Computed values

Crystal	Space group	Case	Functional	Remark	Result
low-density non-crystalline InGaZnO4 (mass density 4.75 g/cm³)	-	O atom (bonded to 1 Ga and 2 Zn; 2.68 Å from the defect) at an O vacancy holding one H (charge -1; as H on metal; the missing O was bonded to 3 In; nearest metals In at 1.6 Å, In at 1.9 Å, In at 2.1 Å, Zn at 3.0 Å and Zn at 3.3 Å)	r²SCAN	not checked against measurements; a learned potential made the glass; it may ionize in a larger cell; metals trap two of the electrons, and in HSE06 such forms are almost never as stable as charge +1; without the cell's charged background, about 0.2 eV higher per unit of positive charge; with the core hole its sign may differ	initial-state contribution to the O 1s binding energy shift from the average over O atoms in the defect-free film -0.49 eV; initial-state O 1s core-level binding energy shift relative to the same atom in the defect-free structure -0.10 eV
GaN (wurtzite), In content 33.3% of cation sites	-	stress-free, one quasi-random Ga32In16N48 cell	r2SCAN+rVV10	-	mean net Bader charge of Ga 1.66 e; mean net Bader charge of In 1.56 e; mean net Bader charge of N -1.62 e
glassy SiO_x at x = 1.75 (Si40O70 structural model)	-	reaction Si-Si + H2O → Si-OH + H-Si of one molecule with one Si-Si bond, at one 2.35 Å bond picked for a low product and as typical, with the attacked Si bonded to 3 O and 1 Si, and the leaving Si to 3 O and 1 Si at angles of 102°, 103° and 132° to the bond, at the transition state	r2SCAN+rVV10	the glass is a bond-switching model; other bonds change too	atoms-in-molecules (AIM) charge on the Si undergoing attack 3.08 e; partial charge (Bader) on the leaving Si 2.70 e; q_Bader(O of the molecule) -1.29 e; net atomic charge of the transferred H from Bader analysis -0.25 e
amorphous SiO2 with 4.1 Si-CH3 groups/nm²	-	surface Si atom (bonded to 3 O, and to F of the adsorbate; 1.3 Å below the adsorbate-free surface's top heavy atom) beside reacted ClF3 (split into ClF (with no bond to the surface), CH3F (with CH3 from the slab, with no bond to the surface) and F (on Si)), coverage 0.69 per nm²	r2SCAN on r2SCAN+rVV10 geometries	one small patch, and a learned potential made the glass; other products may be lower	Bader atomic charge q(Si) in the electronic ground state 3.23 e; Bader charge of Si with the core hole (hole charge included) 3.51 e
β-Si3N4(0001) with 6.0 NH2 and 6.0 NH per nm²	-	band of the N-H stretch of weakly hydrogen-bonded NH bonded to two Si (one mode per cell) at the reacting site before the step N-MoF5* + N2H4 → N-MoF4(NHNH2)* + HF (earlier: MoF6 binds at N-H and loses F as HF; one surface proton had also moved), 1.5 nm² cell	GGA-PBEsol	such values missed their lab check in r2SCAN+rVV10	harmonic frequency ω 3120 cm^-1
pair of neutral Ni and Rb atoms in vacuum	-	lowest electronic state found, relative to the separate atoms	scalar-relativistic Hartree-Fock	not checked against measurements	V(r = 1.2 Å) 46.03 eV; V(r = 1.3 Å) 30.94 eV; V(r = 1.4 Å) 21.39 eV; V(r = 1.5 Å) 15.39 eV; V(r = 1.6 Å) 11.64 eV; V(r = 1.8 Å) 6.953 eV
monoclinic YAl3N4	Cm, no. 8	Al-site Cu, an ordered alloy, on the 2a site with 4 N neighbours at a mean 1.96 Å	r2SCAN with HSE06 band edges	this method missed its lab check on levels	no-phonon line energy for hole trapping by the defect in charge state -2 2.29 eV; lattice relaxation energy for hole capture by the -2 charge state 0.73 eV; average phonon energy for hole capture in charge state -2 47 meV; lower-bound estimate of the Huang–Rhys parameter S for hole trapping in charge state -2 15.6; classical energy barrier for hole capture by multiphonon emission at charge -2 0.83 eV; PL FWHM (300 K, hole capture, initial charge -2) 0.51 eV
Rh(hfac)(CO) adsorbed on Rh(211)	-	hfac: hexafluoroacetylacetonate	rev-vdW-DF2	-	shortest Rh(adsorbate)–Rh(surface) bond length 2.63 angstrom; d_min(C–Rh), adsorbate C to surface Rh 1.99 angstrom; d_min(O–Rh), adsorbate O to surface Rh 2.01 angstrom; Rh–C bond distance in the adsorbate 1.99 angstrom; r_max(C–O), adsorbate-internal bonds 1.32 angstrom; maximum C–C bond distance in the adsorbate 1.55 angstrom
pair of neutral N and La atoms in vacuum	-	lowest electronic state found, relative to the separate atoms	scalar-relativistic r2SCAN	not checked against measurements	V(r = 0.5 Å) 775.3 eV; V(r = 0.6 Å) 440.4 eV; V(r = 0.7 Å) 266.3 eV
barium-doped tetragonal Hf0.5Zr0.5O2 (space group P42/nmc) with Ba on 6.25% of its cation sites and compensating vacancies on 3.12% of its O sites	-	stress-free, one quasi-random Hf15Zr15Ba2O62 cell	HSE	not checked against measurements; the tetragonal cell is distorted, and is tetragonal only on average	short lattice constant of the pseudocubic cell 5.119 angstrom; intermediate pseudocubic lattice parameter 5.141 angstrom; longest edge of the pseudocubic cell 5.211 angstrom
reaction Al(iPr-amd)I2* → AlI2* + iPr-amd* on Al-terminated θ-CuAl2(001)	-	iPr-amd: N,N'-diisopropylacetamidinate	RPBE//rev-vdW-DF2	this method puts whole depositions too far uphill	reaction energy E_rxn, non-interacting separate adsorbates -1.21 eV
wurtzite AlN co-doped with Sr (4.17% of cation sites) and Hf (4.17% of cation sites)	-	stress-free, one quasi-random Al44Sr2Hf2N48 cell	GGA-PBEsol	not checked against measurements	unit-cell dimension a 3.169 angstrom; c-axis lattice constant 5.029 angstrom
Hf-doped SrTiO3 perovskite (1 Hf replacing Ti per 4 f.u.)	-	(111) film at +2% biaxial strain, space group P1, pseudocubic axes a ≤ b ≤ c	LDA	not checked against measurements; for one orientation of the dopants	length of lattice vector a 3.926 angstrom; length of lattice vector b 3.929 angstrom; c lattice parameter 3.955 angstrom; unit-cell volume per formula unit (V/Z) 60.98 Å3; average inter-octahedral bond angle at the shared anions 165.4 °; maximum lattice angle deviation from 90° 1.6 °
EtSH adsorbed on bare monoclinic HfO2(001)	-	coverage 0.95 per nm², intact	RPA+rSE@PBEsol//r2SCAN+rVV10	not checked against measurements; the surface is metastable, as it has a lower form; at best metastable, as a reacted form is lower in r2SCAN+rVV10	adsorption energy, negative when adsorption is favourable -1.28 eV
single Sb atom on freestanding GaSe monolayer with one Se vacancy in the top Se layer	-	-	RPBE on r2SCAN+rVV10 geometries	the same calculation in r2SCAN+rVV10 missed its lab check; may not be converged	depth of the deepest binding site below the free-atom energy (positive if bound) 2.06 eV; energy at the top of the pass-through barrier, relative to the atom far from the sheet 0.91 eV; energy at the most stable site relative to an adatom on the pristine sheet -2.16 eV; E_TS for penetration vs. adatom on the pristine sheet 0.81 eV
the aqueous equilibrium [Co(OH)2(H2O)4]⁺ ⇌ [Co(OH)3(H2O)3] + H⁺	-	-	r2SCAN-D4/SMD//B3LYP-D4 with 12 explicit outer waters	the same calculation in ωB97M-V/SMD missed its lab check; the method's mean absolute error on like measurements is 2.6 log units	pKa (25 °C) 4.0
adsorbate-free Mo (110) facet	-	C atom (in CO; bonded to O, and to 3 Mo of the surface) of the adsorbed product of the step Ru(dmbd)(CO)3 → Ru(dmbd)(CO)2* + CO* (dmbd = 2,3-dimethylbutadiene), coverage 0.89 per nm²	RPBE ΔSCF on r2SCAN+rVV10 geometries	its lab check passed, but had no case like this; the product may have lower forms	C 1s binding energy (referenced to the Fermi level, calibrated to one measured line) 284.49 eV
wurtzite-structured Al0.86Sc0.14N bulk crystal	-	ordered alloy with zigzag chains of the rarer cation, stress-free	PBEsol on r2SCAN+rVV10 geometries	not checked against measurements	optical permittivity normal to (0001) 5.12
3C-SiC (F-43m) with P on 3.12% of the C sites (1.5×10²¹ cm⁻³)	-	periodic array of neutral dopants, at the undoped r2SCAN lattice, no spin-orbit coupling	TASK on r2SCAN geometries	the same calculation in HSE06 missed its lab check	Fermi level with the valence band maximum set to zero 2.500 eV; electron optical effective mass 0.347 mₑ; unscreened Drude plasma energy 2.45 eV
Ge impurity at the Σ7 (21-30)[0001] symmetric tilt grain boundary in hexagonal close-packed Ru	-	substituting on the most open Ru site, one solute atom per 0.61 nm²	r²SCAN	this method missed its lab check	energy of the segregated solute minus that of the solute on a substitutional site in bulk Ru -0.69 eV
hydrogen-passivated Si(100)-2×1 surface with a single H on every dimer atom	-	C atom (in C10H24MoN3; bonded to N and 3 C; one of 2 alike) of the adsorbed product of the step Si-H* + Mo(NtBu)2(NMe2)2 → Si-Mo(NtBu)2(NMe2)* + HNMe2, coverage 0.85 per nm²	r2SCAN ΔSCF on r2SCAN+rVV10 geometries	not checked against measurements; the product may have lower forms	core-level C 1s binding-energy shift (relative to C bonded to N and 3 C in gaseous Mo(NtBu)2(NMe2)2) -0.27 eV; initial-state part of the C 1s shift (relative to C bonded to N and 3 C in gaseous Mo(NtBu)2(NMe2)2) 0.81 eV; final-state (screening) part of the C 1s shift (relative to C bonded to N and 3 C in gaseous Mo(NtBu)2(NMe2)2) -1.08 eV
monoclinic (P21/c) HfO2 with Nb on 12.5% of the cation sites and N on 6.25% of the anion sites	-	stress-free, one quasi-random Hf28Nb4O60N4 cell	r2SCAN+rVV10	-	mean net Bader charge of Nb 2.76 e; mean net Bader charge of Hf 2.71 e; mean net Bader charge of O -1.34 e; mean net Bader charge of N -1.59 e
unsupported (110) slab of rutile TiO2 (space group P42/mnm) containing 4 cation layers	-	2×1 cell, with 1 NH3 taken up on each face per 38 Å² cell	r2SCAN+rVV10	not checked against measurements	avg. cation Bader charge, cation layer no. 1 from surface, avg. of both faces 2.32 e; avg. cation Bader charge, cation layer no. 2 from surface, avg. of both faces 2.35 e
bare RuAl(110)	-	surface Ru atom (bonded to 6 Al and 4 Ru, and to O of the adsorbate; 0.1 Å above the adsorbate-free surface's top heavy atom) beside intact adsorbed MoOCl4, coverage 1.00 per nm²	RPBE ΔSCF on r2SCAN+rVV10 geometries	its lab check passed, but had no case like this; at best metastable, as a reacted form is lower	Ru 3d5/2 core-level shift with respect to the substrate line 0.30 eV